Calculated properties

Ca10(PO4)6Te (space group P-3) by r2SCAN → Vzz(P) -1.03 ×10²¹ V/m², quadrupole asymmetry parameter for phosphorus 0.38, Vzz(Te) 15.6 ×10²¹ V/m², quadrupole asymmetry parameter for tellurium 0.00
Y5Rh4Pt (space group P4/mmm) by r2SCAN → computed band gap Eg 0.00 eV
CaNiGe2Si (space group I4mm) by r2SCAN → reflectivity at 450 nm 57 %, reflectivity at 550 nm 52 %, reflectivity at 633 nm 51 %, reflectivity at 650 nm 52 %
Pb2Cu(OH)2Br3 (space group I4_1/acd) by r2SCAN+rVV10 → per-atom electron population of the occupied Pb(6s) states 1.9, barycentre of the filled part of the Pb 6s band referenced to the valence band edge Ev -7.11 eV, per-atom electron population of the occupied Pb(6p) states 1.0, barycentre of the filled part of the Pb 6p band referenced to the valence band edge Ev -4.20 eV, per-atom electron population of the occupied Cu(3d) states 9.8, barycentre of the filled part of the Cu 3d band referenced to the valence band edge Ev -0.93 eV
Gd8Rh5C12 (space group C2/m) by r2SCAN → DOS at EF 0.23 per eV per atom
CaAg4Zn2Al (space group R-3m) by r2SCAN → bulk resistivity times mean free path along the axis where the product is largest 15.1 ×10⁻¹⁶ Ω m²
FePtAl2 (space group Fm-3m) by r2SCAN → elastic shear modulus 87.4 GPa, tensile modulus 221 GPa, ν 0.26, theoretical density 9.59 g/cm³, bulk modulus (K) 156 GPa, universal anisotropy index A^U 0.53
C10H11CoNO8 (space group P2_1) by r2SCAN+rVV10 → B0 30 GPa
YFeAl11 (space group C2/m) by r2SCAN (remark: metallic, and in good metals electrons carry most of the heat) → bulk modulus divided by modulus of rigidity 1.91, speed of sound (longitudinal) 6.69 km/s, transverse elastic wave velocity vt 3.71 km/s, Debye sound velocity vD 4.14 km/s, Debye temperature 485 K, minimum phonon thermal conductivity 1.2 W/(m K)
Tb(HSeO3)(SeO3)·2H2O (space group P2_12_12_1) by HSE06 (remark: 4f levels left out) → computed band gap Eg 6.15 eV
BaNiUS4 (space group P-1) by HSE06 → computed minimum direct band gap 1.66 eV
Pd5BiAs (space group P4/mmm) by r2SCAN → computed band gap including spin-orbit coupling 0.00 eV
Cs2Li2VTe4 (space group C222) by r2SCAN+rVV10 → mean Bader effective charge QB of Cs 0.78 e, mean Bader effective charge QB of Li 0.87 e, mean Bader effective charge QB of V 1.18 e, mean Bader effective charge QB of Te -1.12 e
SrZrF6 (space group Cmme) by r2SCAN → ΔE(VB1–VB2) 0.00 eV
GdIrBN (space group P4/nmm), Mössbauer hyperfine parameters of 155Gd by r2SCAN → Gd IS (vs. SmPd3 source) 0.55 mm/s, e²qQ for Gd -10.05 mm/s, Vzz(Gd) -22.8 ×10²¹ V/m², quadrupole asymmetry parameter for gadolinium 0.00
Na4ScSbO6 (space group C2) by r2SCAN shifted to the HSE06 gap → n(589 nm, E ⊥ ab) 1.75, refractive index along the b axis at 589 nm 1.81, a-axis refractive index at 589 nm 1.82
Fr2TlCuI6 (space group Fm-3m) by r2SCAN+rVV10 → DOS at EF with SOC 0.35 per eV per atom
ordered NaTa0.5Nb0.5Te2 (space group P-6m2) by r2SCAN+rVV10 → distance to the convex hull 26 meV atom⁻¹, cohesive energy Ec 4.12 eV/atom, theoretical density 6.91 g/cm³, ΔEf with SOC -0.687 eV/atom
C6H9NO5S (space group P2_1) by r2SCAN+rVV10 → formation energy -0.57 eV/atom
Na3TlIn2Br6 (space group C2/m) by r2SCAN with spin–orbit coupling → valence-band spin splitting 0.00 meV, coefficient α of the SOC-induced valence-band spin splitting 0.00 eV Å, conduction-electron spin splitting 0.00 meV, linear spin-splitting coefficient of the conduction band 0.00 eV Å
HfNb2Mn (space group Immm) by r2SCAN → per-atom electron population of the occupied Hf(5d) states 3.0, centre of gravity of the occupied Hf 5d states with respect to the Fermi energy -1.91 eV, per-atom electron population of the occupied Nb(4d) states 4.3, centre of gravity of the occupied Nb 4d states with respect to the Fermi energy -1.91 eV, per-atom electron population of the occupied Mn(3d) states 6.0, centre of gravity of the occupied Mn 3d states with respect to the Fermi energy -1.28 eV
MnRh (space group Cmmm) by r2SCAN → μ_0M_s 0.52 T, spin polarisation at the Fermi level 32 %
AuSn3P (space group P2_1/m) by r2SCAN+rVV10 → per-atom electron population of the occupied Au(5d) states 9.6, centre of gravity of the occupied Au 5d states with respect to the Fermi energy -5.02 eV, per-atom electron population of the occupied Sn(5s) states 1.6, centre of gravity of the occupied Sn 5s states with respect to the Fermi energy -6.76 eV, per-atom electron population of the occupied Sn(5p) states 2.3, centre of gravity of the occupied Sn 5p states with respect to the Fermi energy -3.53 eV
monoclinic cacodylic acid (C2H7AsO2) by r2SCAN+rVV10 → mean C Bader volume 12.9 Å³, mean H Bader volume 5.5 Å³, mean As Bader volume 10.3 Å³, mean O Bader volume 17.7 Å³